Calculated properties

Calculations on YAgSi (P-6m2) with RPA@r2SCAN (remark: doubtful: it includes the strain energy of another functional's geometry) yield a formation energy of -0.51 eV/atom.
Calculations on Na2SrSiO4 (I-42m) with optB88-vdW yield a volume of 13.2 Å³/atom.
Calculations on Ti5Ru (Cmmm) with r²SCAN (remark: without LO-TO splitting) yield a highest zone-center phonon of 263 cm-1.
With optB88-vdW, we obtain for ZrMoN2 (Pmmn) a density of states within about 0.2 eV of the Fermi level of 0.538 states/eV per atom.
Calculations on Pb4SeS2Te (Cmmm) with GGA-PBEsol yield a volume of 28.4 Å³/atom.
With r2SCAN+SOC, we obtain for CsTlGeCl5Br (Imm2) a formation energy of -1.32 eV/atom.
With PET-OMAD-S (machine-learned potential), we obtain for RbInS2 (I4/mcm) a formation energy of -0.94 eV/atom.
Calculations on BaSrCa2Ni4Si4 (I4mm) with r²SCAN yield a formation energy of -0.53 eV/atom.